{"formula": "SrCa7Mn6Al2O20", "sg": "P1", "xc": "r2SCAN+U", "average Sr Bader charge [e]": 1.61, "average Ca Bader charge [e]": 1.59, "average Mn Bader charge [e]": 1.76, "average Al Bader charge [e]": 2.54, "average O Bader charge [e]": -1.42}
{"formula": "InLa₂SrO", "sg": "No. 123", "xc": "r2SCAN+rVV10", "lightness in the CIE L*a*b* color space": 78, "CIELAB a*": 2, "colour coordinate b*": 3, "chroma C*": 3}
{"formula": "Cs3AlTi2O7", "sg": "C2/c", "xc": "r2SCAN shifted to the HSE06 gap", "direct absorption edge (α = 1 μm⁻¹) [eV]": 6.04, "calculated offset of the absorption onset above the band gap [eV]": 0.13, "direct absorption edge (α = 10 μm⁻¹) [eV]": 6.18, "linear absorption coefficient (direct transitions, 589 nm) [per μm]": 0.00, "ideal solar conversion efficiency of a 0.5 micron thick PV cell without phonon-assisted absorption [%]": 0.0}
{"formula": "In₅PtPd₄", "sg": "No. 123", "xc": "r2SCAN", "mean atomic volume [Å3/atom]": 17.5}
{"formula": "SnHfO₄", "sg": "No. 119", "xc": "r2SCAN", "bulk modulus divided by modulus of rigidity": 3.76, "speed of longitudinal sound waves [km/s]": 5.87, "transverse acoustic velocity [km/s]": 2.60, "average sound velocity [km/s]": 2.94, "Debye temperature θD [K]": 364, "lower limit of lattice thermal conductivity [W/(m·K)]": 1.1}
{"formula": "Zn₂PAt", "sg": "No. 122", "xc": "r2SCAN+rVV10", "mean atomic volume [Å3/atom]": 26.3}
{"formula": "Y₄As₂PSe", "sg": "No. 10", "xc": "r2SCAN", "main component Vzz of the EFG tensor at P [×10²¹ V/m²]": 0.42, "P-site field-gradient asymmetry parameter": 0.98, "main component Vzz of the EFG tensor at Se [×10²¹ V/m²]": -1.45, "Se-site field-gradient asymmetry parameter": 0.65}
{"formula": "CoTi₃", "sg": "No. 121", "xc": "r2SCAN", "formation energy per atom [eV atom⁻¹]": -0.12}